DFT results

DD-r²SCAN gives Te_{O} in monoclinic zirconium(IV) oxide [P21/c] (at the O site with 3 Zr neighbors (average distance 2.09 Å), spin moment 0 μB in the +8 charge state and 1 μB in the +7 charge state) (remark: it has rearranged away from the named sites; one charge is never the lowest (negative U); an unsure charge correction; one vibration describes it poorly; the host also self-traps holes; such barriers missed their lab check, and real ones can be far lower) a classical hole capture barrier at charge +7 from the configuration coordinate diagram of 0.00 eV and a Marcus barrier for valence-band hole capture by the +7 charge state of 0.00 eV.
DD-r²SCAN gives C on O's site next to interstitial H in monoclinic HfO2 [P21/c] (on the O site with 4 Hf neighbours at a mean 2.20 Å, net spin 1 μB at charge 0 and 0 μB at charge -1, in a metastable form at charge 0) (remark: one charge is never the lowest (negative U); such barriers missed their lab check, and real ones can be far lower) an electron capture barrier E_b (classical, CCD, initial charge state q = 0) of 1.27 eV and a Marcus activation energy for electron capture by the defect in charge state 0 of 1.28 eV.